Calculated properties

* gas-phase dissociation SeH(NH2)⁻ (in loosely held pieces) → SeH + NH2⁻: ωB97M-V//ωB97X-D3(BJ) (remark: not checked against measurements) dissociation energy at 0 K 1.79 eV
* O vacancy with added H near the interface of orthorhombic Hf0.5Zr0.5O2(100) on amorphous SiO2, depth into orthorhombic Hf0.5Zr0.5O2 from interface 1: 0.3 Å: HISS (remark: one site in one model; includes a wider rearrangement of the stack; not checked against measurements) binding energy (positive if bound) relative to a free H atom (charge -1 before and after) 3.18 eV, binding energy (positive if bound) relative to a free H atom (Fermi level at the CBM of orthorhombic Hf0.5Zr0.5O2) 2.53 eV